Calculated properties

Within DD-PBE0 on HSE06 geometries, C on O's site next to Mg on Zr's site in monoclinic ZrO2 (P21/c) (charge -1, spin 1/2, on the O site with 3 Zr at a mean 2.09 Å, about C1 symmetry, nucleus: Zr with 6 O at 2.10 to 2.29 Å and 1 C at 2.38 Å, 2.38 Å from the atom with the most spin) (remark: this charge is never the stable one; the isotropic part is numerically unsure by about 3 MHz; the isotropic part lacks core polarization) is found to have a ⁹¹Zr Fermi contact term A$_{iso}$ of -46.2 MHz.